Calculated properties

Compound & Space group & experiment & Functional & Result \\
\hline
NaLi2AlH6 & R-3 & - & r²SCAN & volumetric mass density 1.22 g/cm3; decomposition energy (negative if stable) 31 meV/atom; cohesive energy per atom 2.48 eV atom⁻¹ \\
strontium molybdate & P-4 & SrMoO4 (I41/a): shear modulus 33 GPa, Young's modulus 87 GPa & r²SCAN & shear elastic modulus 29 GPa; Young's modulus 77 GPa \\
PNH2Br3 & P-1 & - & r2SCAN+D4 & calculated minimum vertical gap between the valence and conduction bands 1.96 eV \\
CdGaCrF5 & Pmmm & - & r2SCAN+U & total magnetic moment per atom 0.00 Bohr magnetons per atom \\